First-principles data

According to r2SCAN shifted to the HSE06 gap + SOC, PbSiF6 [R-3m] has an ordinary refractive index at 589 nm of 1.63 and a refractive index for 589 nm light polarised parallel to the c-axis of 1.67.

According to r2SCAN shifted to the HSE06 gap, Ba4Nb2O9 [P-3m1] has an ordinary refractive index at 589 nm of 2.06 and a refractive index for 589 nm light polarised parallel to the c-axis of 2.02.

According to r2SCAN shifted to the HSE06 gap, LiAgNp2O2Te2 [P-4m2] has an ordinary refractive index at 589 nm of 2.95 and a refractive index for 589 nm light polarised parallel to the c-axis of 2.96.

According to r2SCAN shifted to the HSE06 gap, BaCeNiS3 [Cmcm] has a refractive index n_a at 589 nm of 2.85, an index of refraction along b at a wavelength of 589 nm of 3.01 and a refractive index for 589 nm light polarised parallel to the c-axis of 3.21.

At the r2SCAN+rVV10 shifted to the HSE06 gap level, C11H9FN2O3 [P-1] shows a principal index of refraction at λ = 589 nm with vibration direction 44° from c of 1.51, a 589 nm refractive index along an indicatrix axis inclined at 28° to b of 1.84 and a principal index of refraction at λ = 589 nm with vibration direction 48° from c of 1.98.

At the r2SCAN+rVV10 shifted to the HSE06 gap level, CsAuBr2F [I4/mmm] shows an ordinary refractive index at 589 nm of 0.75 and a refractive index for 589 nm light polarised parallel to the c-axis of 1.87.

According to r2SCAN+U shifted to the HSE06 gap, Mn3NpO6F2 [C2/m] has a refractive index approximately perpendicular to (001) at a wavelength of 589 nm of 2.23, a n(589 nm) at 7° from the a axis of 2.59 and an index of refraction along b at a wavelength of 589 nm of 2.76.

At the r2SCAN+rVV10 shifted to the HSE06 gap level, Ba2ThMg2Bi4 [C2/m] shows a principal index of refraction at λ = 589 nm with vibration direction 15° from c of 4.01, an index of refraction along b at a wavelength of 589 nm of 4.50 and a n(589 nm) at 35° from the a axis of 4.56.

At the r2SCAN+rVV10 shifted to the HSE06 gap level, SrPTe3 [P21/c] shows a n(589 nm) at 9° from the a axis of 3.65, an index of refraction along b at a wavelength of 589 nm of 3.82 and a refractive index approximately perpendicular to (001) at a wavelength of 589 nm of 4.00.

At the r2SCAN+rVV10 shifted to the HSE06 gap level, Cu3NbTe2Se2 [Cmm2] shows a refractive index n_a at 589 nm of 3.65, an index of refraction along b at a wavelength of 589 nm of 3.42 and a refractive index for 589 nm light polarised parallel to the c-axis of 3.46.

According to r2SCAN shifted to the HSE06 gap, ZnH4C4O4 [C2/c] has a principal index of refraction at λ = 589 nm with vibration direction 24° from c of 1.51, an index of refraction along b at a wavelength of 589 nm of 1.60 and a n(589 nm) at 36° from the a axis of 1.67.

According to r2SCAN+rVV10 shifted to the HSE06 gap, KTmSe2 [R-3m] has an ordinary refractive index at 589 nm of 2.44 and a refractive index for 589 nm light polarised parallel to the c-axis of 2.29.

At the r2SCAN+rVV10 shifted to the HSE06 gap level, C5H12CuN2O4 [P-1] shows a principal index of refraction at λ = 589 nm with vibration direction 42° from c of 1.62, a principal index of refraction at λ = 589 nm with vibration direction 53° from c of 1.66 and a n(589 nm) at 39° from the a axis of 1.73.

At the r2SCAN+rVV10 shifted to the HSE06 gap level, RbAuPSe2S [C2/m] shows a n(589 nm) at 13° from the a axis of 2.45, a principal index of refraction at λ = 589 nm with vibration direction 12° from c of 2.62 and an index of refraction along b at a wavelength of 589 nm of 2.83.

At the r2SCAN+rVV10 shifted to the HSE06 gap level, Rb2Pb2Te2S [C2/m] shows a refractive index approximately perpendicular to (001) at a wavelength of 589 nm of 2.89, a n(589 nm) at 4° from the a axis of 3.73 and an index of refraction along b at a wavelength of 589 nm of 3.97.

According to r2SCAN+rVV10 shifted to the HSE06 gap, Hg2SeO2F2 [P2/c] has an index of refraction along b at a wavelength of 589 nm of 1.91, a principal index of refraction at λ = 589 nm with vibration direction 17° from c of 2.00 and a n(589 nm) at 14° from the a axis of 2.35.

At the r2SCAN+U shifted to the HSE06 gap level, RbCeTa2O7 [P4/mmm] shows an ordinary refractive index at 589 nm of 1.94 and a refractive index for 589 nm light polarised parallel to the c-axis of 1.99.

At the r2SCAN+rVV10 shifted to the HSE06 gap level, C5H2AgN5 [Pna21] shows a refractive index n_a at 589 nm of 1.89, an index of refraction along b at a wavelength of 589 nm of 2.29 and a refractive index for 589 nm light polarised parallel to the c-axis of 2.18.

At the r2SCAN+rVV10 shifted to the HSE06 gap level, Na3IrCl7 [Cm] shows a principal index of refraction at λ = 589 nm with vibration direction 31° from c of 1.82, an index of refraction along b at a wavelength of 589 nm of 2.10 and a n(589 nm) at 37° from the a axis of 2.60.

According to r2SCAN+rVV10 shifted to the HSE06 gap, PdC10N2H10Cl6 [P-1] has a n(589 nm) at 32° from the a axis of 1.62, a principal index of refraction at λ = 589 nm with vibration direction 33° from c of 1.93 and a 589 nm refractive index along an indicatrix axis inclined at 39° to b of 2.00.

According to r2SCAN shifted to the HSE06 gap, RbNpTiO5 [C2/c] has a n(589 nm) at 15° from the a axis of 1.93, an index of refraction along b at a wavelength of 589 nm of 2.02 and a principal index of refraction at λ = 589 nm with vibration direction 11° from c of 2.11.

According to r2SCAN+rVV10 shifted to the HSE06 gap, KTlIn2Te4 [I422] has an ordinary refractive index at 589 nm of 3.59 and a refractive index for 589 nm light polarised parallel to the c-axis of 3.76.

According to r2SCAN+rVV10 shifted to the HSE06 gap, SrPdBr4 [I-4m2] has an ordinary refractive index at 589 nm of 2.18 and a refractive index for 589 nm light polarised parallel to the c-axis of 1.78.

At the r2SCAN+rVV10 shifted to the HSE06 gap level, CsHIBr [Pm] shows a n(589 nm) at 36° from the a axis of 1.63, an index of refraction along b at a wavelength of 589 nm of 1.65 and a principal index of refraction at λ = 589 nm with vibration direction 46° from c of 2.01.

According to r2SCAN+rVV10 shifted to the HSE06 gap, CdSe [P63/m] has an ordinary refractive index at 589 nm of 2.59 and a refractive index for 589 nm light polarised parallel to the c-axis of 2.57. In experiments on CdSe (wurtzite, P63mc), the refractive index is 2.5 (in the basal plane, 298 K, average between LO phonon and gap (n infinity)) and the refractive index is 2.5 (along c, 298 K, average between LO phonon and gap (n infinity)).

At the r2SCAN+U shifted to the HSE06 gap level, Sr2CrSnO6 [P4/mmm] shows an ordinary refractive index at 589 nm of 2.18 and a refractive index for 589 nm light polarised parallel to the c-axis of 2.28.

According to r2SCAN shifted to the HSE06 gap, FrBi(CO3)2 [C2/c] has a principal index of refraction at λ = 589 nm with vibration direction 16° from c of 1.74, an index of refraction along b at a wavelength of 589 nm of 1.78 and a n(589 nm) at 37° from the a axis of 1.83.

According to r2SCAN shifted to the HSE06 gap, Ag2BiScSe4 [P2/m] has a n(589 nm) at 9° from the a axis of 4.35, an index of refraction along b at a wavelength of 589 nm of 5.07 and a refractive index approximately perpendicular to (001) at a wavelength of 589 nm of 5.65.

At the r2SCAN+rVV10 shifted to the HSE06 gap level, C2H6O2N4 [P21/c] shows a n(589 nm) at 18° from the a axis of 1.56, an index of refraction along b at a wavelength of 589 nm of 1.81 and a principal index of refraction at λ = 589 nm with vibration direction 11° from c of 1.94.

At the r2SCAN+rVV10 shifted to the HSE06 gap level, Cs4CdCl6 [R-3c] shows an ordinary refractive index at 589 nm of 1.68 and a refractive index for 589 nm light polarised parallel to the c-axis of 1.69. In the lab, Cs4CdCl6 (R-3c) shows a refractive index of 1.748 (at 589 nm, greatest principal value) and a refractive index of 1.74 (at 589 nm, middle principal value).

At the r2SCAN+U+rVV10 shifted to the HSE06 gap level, RbKCoCl4 [P21/m] shows an index of refraction along b at a wavelength of 589 nm of 1.64, a n(589 nm) at 42° from the a axis of 1.65 and a principal index of refraction at λ = 589 nm with vibration direction 22° from c of 1.66.

According to r2SCAN shifted to the HSE06 gap, PuSbO4(OH)2 [P-1] has a 589 nm refractive index along an indicatrix axis inclined at 47° to b of 1.88, a n(589 nm) at 13° from the a axis of 2.23 and a principal index of refraction at λ = 589 nm with vibration direction 7° from c of 2.28.